DFT results

| Formula | Space group | System | Method | Remark | Result |
|---|---|---|---|---|---|
| monoclinic ordered CaMg$_2$Se$_{1.5}$S$_{1.5}$ | P2/c | 2 + 2 superlattice | r2SCAN meta-GGA | - | enthalpy of formation -1.81 eV atom⁻¹ |
| orthorhombic Co$_3$Ni$_3$Cu$_2$ | Pmm2 | 1 + 1 superlattice | GGA-PBEsol | - | density of states within about 0.4 eV of the Fermi energy 1.150 states/eV per atom; spin polarization ratio near the Fermi energy -66.03 %; max. atomic spin moment m$_s$ 1.647 Bohr magnetons |
| orthorhombic ordered Ta$_{0.5}$Nb$_{0.5}$N | Pmm2 | 1 + 1 superlattice | SCAN+rVV10 | - | density of states within about 0.4 eV of the Fermi energy 0.125 states/eV per atom |
| orthorhombic TbYCuInC | Pmmm | 1 + 1 superlattice | SevenNet-0 (machine-learned potential) | - | volume 20.4 A^3/atom |
| hexagonal ordered HfZrCSe$_{0.5}$S$_{0.5}$ | P-6m2 | 1 + 1 superlattice | GGA-PBEsol | - | density of states within about 0.4 eV of the Fermi energy 0.213 states/eV per atom |
| orthorhombic HfVNi$_2$Ge$_2$ | Pmm2 | 1 + 1 superlattice | GGA-PBEsol | doubtful: two programs disagree under PBEsol | k at 589 nm 2.836 |
| tetragonal La$_2$Rh$_2$Pd$_2$BiSbAs$_2$ | P4mm | 1 + 1 superlattice | r2SCAN meta-GGA | - | enthalpy of formation -1.00 eV atom⁻¹ |
| monoclinic ordered Ba$_{0.5}$Sr$_{0.5}$C$_2$ | C2/m | 2 + 2 superlattice | HSE06 hybrid DFT | - | ρ$_{calc}$ 3.547 g/cc; mean nearest-neighbor separation 1.784 angstrom; lattice constant a 7.860 angstrom; cell parameter along the b axis 4.243 angstrom; lattice constant c 15.60 angstrom; ∠(a, c) of the conventional cell 100.6 deg |